[r2SCAN] Cu3Ni2Zr (P6/mmm, no. 191), on the lattice of ZrNi2Zn3: average distance from each atom to its closest neighbor = 2.514 Å, ⟨d_NN⟩ (Cu site, 8-fold coordination) = 2.457 Å
[r2SCAN] Ir3V (Pm-3m, no. 221), +3% uniaxial strain along [001], other dimensions held: average distance from each atom to its closest neighbor = 2.694 Å, minimum distance from Ir to its nearest neighbors = 2.694 Å, longest Ir–X distance (X = first-shell neighbor) = 2.734 Å
[PBEsol] MgAu2SiSe2Te2 (C2, no. 5), on the lattice of Au2CdSiSe2Te2: average distance from each atom to its closest neighbor = 2.485 Å, ⟨d_NN⟩ (Mg site, 4-fold coordination) = 2.791 Å
[r2SCAN] SnGe3Si6 (I-4m2, no. 119), -3% uniaxial strain along [110], other dimensions held: average distance from each atom to its closest neighbor = 2.387 Å, minimum distance from Sn to its nearest neighbors = 2.528 Å, longest Sn–X distance (X = first-shell neighbor) = 2.528 Å
[r2SCAN] ZrZn2N2 (P-3m1, no. 164), on the lattice of Mg2ZrN2: average distance from each atom to its closest neighbor = 2.269 Å, ⟨d_NN⟩ (Zn site, 3-fold coordination) = 2.330 Å
[PBEsol] InNaS2 (R-3m, no. 166), on the lattice of NaInSe2: average distance from each atom to its closest neighbor = 2.798 Å, ⟨d_NN⟩ (S site, 6-fold coordination) = 2.890 Å
[HSE06] GaMg2AuO4 (I-42m, no. 121), on the lattice of AgMg2GaO4: average distance from each atom to its closest neighbor = 1.943 Å, ⟨d_NN⟩ (Au site, 4-fold coordination) = 2.324 Å
[r²SCAN+D3(BJ)] PtSnZrS6 (P3m1, no. 156), +1.5% shear strain between [11-20] and [1-100]: average distance from each atom to its closest neighbor = 2.497 Å, minimum distance from Zr to its nearest neighbors = 2.546 Å, longest Zr–X distance (X = first-shell neighbor) = 2.559 Å
[r2SCAN] AgCu2Y3 (P4/mmm, no. 123), on the lattice of Y3Au2Ag: average distance from each atom to its closest neighbor = 3.093 Å, ⟨d_NN⟩ (Cu site, 8-fold coordination) = 3.081 Å
[r2SCAN] HgCu2GeSe2Te2 (Fmm2, no. 42), +1.6% biaxial strain in the (010) plane, other dimensions held: average distance from each atom to its closest neighbor = 2.532 Å, minimum distance from Te to its nearest neighbors = 2.584 Å, longest Te–X distance (X = first-shell neighbor) = 2.812 Å
[r²SCAN+rVV10] HfSnS2Se2 (P3m1, no. 156), on the lattice of SnPtS2Se2: average distance from each atom to its closest neighbor = 2.587 Å, ⟨d_NN⟩ (Hf site, 6-fold coordination) = 2.594 Å
[r2SCAN] RhYLiSb (F-43m, no. 216), on the lattice of LiScRhSb: average distance from each atom to its closest neighbor = 2.776 Å, ⟨d_NN⟩ (Y site, 8-fold coordination) = 2.776 Å
[r2SCAN] GaIrGe (F-43m, no. 216), on the lattice of CoGaGe: average distance from each atom to its closest neighbor = 2.419 Å, ⟨d_NN⟩ (Ir site, 8-fold coordination) = 2.419 Å
[PBEsol] ZrSe (P4/nmm, no. 129), on the lattice of ZrS: average distance from each atom to its closest neighbor = 2.642 Å, ⟨d_NN⟩ (Se site, 6-fold coordination) = 2.661 Å
[r2SCAN] NiRuNb2 (P4/mmm, no. 123), on the lattice of W2RuNi: average distance from each atom to its closest neighbor = 2.695 Å, ⟨d_NN⟩ (Nb site, 12-fold coordination) = 2.698 Å
[r2SCAN] Hg5SeTe4 (I-4m2, no. 119), on the lattice of Cd5SeTe4: average distance from each atom to its closest neighbor = 2.791 Å, ⟨d_NN⟩ (Hg site, 4-fold coordination) = 2.804 Å